Calculated properties

MS2 run on tetragonal HgSnSe2 (P-4m2) finished: formation energy per atom = -0.09 eV/atom
DFT (PBEsol) run on cubic PbTiNi4O8 (F-43m), in the unit cell of Ni4TiGeO8 finished: largest local magnetic moment (spin contribution) = 1.407 μB
WC run on monoclinic ordered InSe0.25S0.75 (Pm) finished: directionally averaged hole effective mass (harmonic mean) = 0.305 m_0
DFT (PBEsol) run on CrGaBr6, sheet finished: net spin moment = 0.38 μ_B/atom
DFT (PBEsol) run on rhombohedral CuNi2Co2 (R-3m), under biaxial strain of +1.5% in the (0001) plane finished: net spin moment = 0.90 μ_B/atom
DFT (PBEsol) run on TiV2NbO8 (Cmmm) finished: density of states N(E) averaged over approximately EF ± 0.4 eV = 0.449 states/eV per atom, spin polarisation near the Fermi level = 84.98 %, largest local magnetic moment (spin contribution) = 1.294 μB
MS2 run on rhombohedral GeSi5C5Sn (R3), under biaxial strain of -1% in the (0001) plane (remark: doubtful) finished: conduction-band effective mass = 0.36 m_0
DFT (PBEsol) run on monoclinic Cd3Mn3O8 (C2/m), [010] axis strained uniaxially by +1.5% finished: longest O–neighbour distance in the first coordination sphere = 2.271 Å, average transverse strain = -0.378 %
MACE-MPA-0+D3(BJ) (machine-learned potential) run on tetragonal Al2YLaO6 (P4/mmm) (remark: without LO-TO splitting) finished: ω_max(Γ) = 760 cm-1
GFN1-xTB (tight binding) run on zinc-blende AlP (F-43m), -1% biaxial strain in the (001) plane finished: V/N = 21.3 Å³ per atom
DFT (PBE) run on cubic Cd2AgMg (Fm-3m) finished: V/N = 20.2 Å³ per atom
optB88-vdW run on trigonal Pt3SSe5 (P3m1) finished: formation energy per atom = -0.39 eV/atom